Computed values

When a 5-layer stack of GaSe in AbbA CaaC AbbA CaaC AbbA stacking (stacking listed bottom to top, anions in uppercase) is calculated with optB86b-vdW (remark: not checked against measurements), the lattice constant (fixed at the lone layer's) is 3.773 Å, the interlayer binding energy (per interface) is 18.74 meV/Å², the electrostatic potential step (vacuum above minus below) is 0.0 mV and the out-of-plane 2D polarization (positive upward) is 0.000 pC/m.

We ran B3LYP-D4/C-PCM on the third intermediate in the aqueous cleavage of the Si-Si bond of SiHF-Si on an edge of a ten-atom cage cut from silicon and capped with H, as on a (100) face (a cluster model of silicon) by F⁻ (3 further explicit waters, etchant at 1 mol/L, associative path; at this point: with the bond broken and a new group on the center) and found that its Si-Si distance (bond to the leaving group) is 4.398 Å, its Si-O distance (new bond) is 1.939 Å and its angle between the new bond and the bond to the leaving group is 42 degrees.

When the reaction Ni* + AlCl3(g) → [1 Al in Ni's place, with 1 Cl adsorbed]* + NiCl2(g) at a top Ni atom (originally bonded to 5 O) on clean NiO(100) (lateral cell area of 1.38 nm²) is calculated with ωB97M-V//r²SCAN+rVV10 (remark: not checked against measurements), the reaction energy of the conversion is -1.14 eV.

We ran DFT-r2SCAN on o-HfO2 (Pca2₁, polar) (biaxial strain -2% in the (001) film plane, domain-wall-free polarization switching through the t-phase) (remark: the same calculation in r2SCAN+rVV10 missed its lab check; real films switch at far lower fields) and found that its intrinsic coercive field from the path's steepest slope (forward) is 20.8 MV/cm and its intrinsic coercive field from the path's steepest slope (backward) is 20.7 MV/cm.

We ran r²SCAN+rVV10//rev-vdW-DF2 on CHC adsorbed on Al-terminated θ-CuAl2(001) precovered with 13.7 O per nm² (1.46 nm² cell) (remark: the same calculation in rev-vdW-DF2 missed its lab check on clean surfaces; the surface itself rearranges; the layer rearranges into a lower form than its reference; the layer has a lower arrangement that the search missed; may include a further rebuilding of the surface) and found that its formation energy (against CH4(g) and H2(g)) is 3.60 eV and its change in adsorption energy from the clean surface (positive if weaker) is -0.04 eV.

We ran rev-vdW-DF2//r²SCAN+rVV10 on the reaction In* + 3 HCl(g) + 2 pyridine(g) → In vacancy holding 3 H + InCl3(py)2(g) (py = pyridine) at a top In atom (originally bonded to 5 O) on clean In2O3(111) surface of the bixbyite phase (lateral cell area of 1.78 nm²) (remark: not checked against measurements) and found that its overall reaction energy per atom removed is -3.39 eV.

When a Ga atom (bonded to 4 O; 3.83 Å from the defect) at interstitial H (charge +1; as a hydroxyl; nearest metals Ga at 2.5 Å, Ga at 2.5 Å, Ga at 2.7 Å, Ga at 2.7 Å and Ga at 2.8 Å) in a-In–Ga–Zn–O with cation ratio In:Ga:Zn = 1:4:1 is calculated with HSE06 on r²SCAN geometries (remark: such values missed their lab check; a learned potential made the glass), the quadrupole coupling C_Q of ⁷¹Ga is 8.8 MHz.

When N on O's site in amorphous In-Ga-Zn oxide (In:Ga:Zn = 4:2:3) (at an O site originally bonded to In at 2.05 Å, In at 2.10 Å, In at 2.11 Å) is calculated with HSE06 (relaxed in HSE06) (remark: a learned potential made the glass; not checked against measurements, and a related check on crystals missed; one site in one model), the effective correlation energy U is 0.94 eV.